First-principles data

Within RPBE on r²SCAN geometries, cadmium impurity atoms dissolved in platinum dialuminide (Fm-3m, No. 225) (chemical-potential range limited by precipitation of the pure elements or by vacancies forming spontaneously, without other compounds as competing phases) (remark: the same calculation in r2SCAN missed its lab check) is found to have an equilibrium activation energy for diffusion by the Al vacancy mechanism, relative to its most stable site (Pt-rich limit) of 1.51 eV and an equilibrium Ea for Al-vacancy-assisted diffusion from the ground-state site, Al-rich of 3.52 eV. Within r²SCAN, dissolved Os in CuAl2 (I4/mcm) (rich limits set by the pure elements or spontaneous vacancies, ignoring other compounds) (remark: this method missed its lab check) is found to have an equilibrium activation energy for diffusion by the Al vacancy mechanism, relative to its most stable site (Cu-rich limit) of 2.92 eV and an equilibrium Ea for Al-vacancy-assisted diffusion from the ground-state site, Al-rich of 3.89 eV. Within optB86b-vdW on r²SCAN geometries, dissolved Bi in TiAl3 (I4/mmm) (rich limits set by the pure elements or spontaneous vacancies, ignoring other compounds) (remark: the same calculation in r2SCAN missed its lab check; this route is in doubt) is found to have an equilibrium activation energy for diffusion by the Al vacancy mechanism, relative to its most stable site (Ti-rich limit) of 2.31 eV and an equilibrium Ea for Al-vacancy-assisted diffusion from the ground-state site, Al-rich of 2.85 eV. Within RPBE on r²SCAN geometries, tungsten impurity atoms dissolved in Ni2Al3 (P-3m1, No. 164) (chemical-potential range limited by precipitation of the pure elements or by vacancies forming spontaneously, without other compounds as competing phases) (remark: the same calculation in r2SCAN missed its lab check) is found to have an equilibrium activation energy for diffusion by the Al vacancy mechanism, relative to its most stable site (Ni-rich limit) of 2.68 eV and an equilibrium Ea for Al-vacancy-assisted diffusion from the ground-state site, Al-rich of 4.05 eV.